DFT results

MgSc2HfO6 (R-3)
functional: mBJ
electron band mass: 3.47 m_0

Rb2K2AuICl2 (P2/m)
functional: SOGGA
mean high-frequency relative permittivity: 2.867
long-wavelength refractive index n_∞ averaged over polarisation directions: 1.693

ordered K0.5Na1.5CuAs (Pm)
functional: DFT-PBEsol
enthalpy of formation: -0.3 eV atom⁻¹

stannite Cu2ZnGeTe4, under uniaxial strain of -1.5% in the [110] direction
functional: DFT-r2SCAN
strain energy E_s: 1.361 meV/atom
uniaxial stress (+ tensile, − compressive): -1.060 GPa

Sc2NiIn (P4/mmm)
functional: DFT-HSE06
Debye temperature Θ_D from the average sound velocity: 342.3 K

AlTe (R-3m), +1.5% biaxial strain in the (0001) plane, other dimensions held
functional: PET-OMat-S+D3(BJ) (machine-learned potential)
strain energy E_s: 3.736 meV/atom
average of the two in-plane principal stresses (tension taken as positive): 1.265 GPa

ordered In0.6Al0.4P0.4As0.6 (R3m), under biaxial strain of +1% in the (0001) plane
functional: DFT (LDA)
volume per atom: 25 A^3/atom

HfNbSnC (P-3m1)
functional: SevenNet-l3i5 (machine-learned potential)
volume per atom: 17 A^3/atom

SrMgPdSn2 (F222)
functional: r2SCAN+rVV10
D(E) averaged from about 0.4 eV below to about 0.4 eV above E_F: 0.413 states/eV per atom

Cd2HgS2Te (Imm2), under biaxial strain of +3% in the (010) plane
functional: DFT-HSE06
remark: without LO-TO splitting
maximum zone-center phonon frequency (no LO-TO splitting): 259 cm^-1

HfZrO4 (Pmn21), +3% uniaxial strain along [100], other dimensions held
functional: DD-r2SCANH
calculated VBM–CBM gap: 5.4 eV

Hf3Mn2In (Cmmm), same cell size and shape as Hf3Ti2In
functional: HISS
D(E) averaged from about 0.2 eV below to about 0.2 eV above E_F: 0.503 states/eV per atom
spin polarization near the Fermi level: -11.30 %
largest atomic spin magnetic moment: 4.444 μ_B

Sr2BiSbO6 (C2/m)
functional: r2SCAN+D4
mean high-frequency relative permittivity: 4.602
long-wavelength refractive index n_∞ averaged over polarisation directions: 2.145

ordered In0.25Al0.75As0.5Sb0.25P0.25 (Pm)
functional: DFT-PBEsol
lowest optical-branch frequency at the BZ center (negative for an imaginary mode): 41.50 cm^-1

Ni3Ag (Pm-3m)
functional: WC
D(E) averaged from about 0.2 eV below to about 0.2 eV above E_F: 1.411 states/eV per atom
mean Fermi velocity ⟨v_F⟩: 2.416 10⁵ m/s
spin polarization near the Fermi level: -69.03 %
largest atomic spin magnetic moment: 0.532 μ_B

CuAl2AsS2 (I-4m2), same cell size and shape as CuGa2AsS2
functional: DFT-HSE06
remark: without LO-TO splitting
maximum zone-center phonon frequency (no LO-TO splitting): 456 cm^-1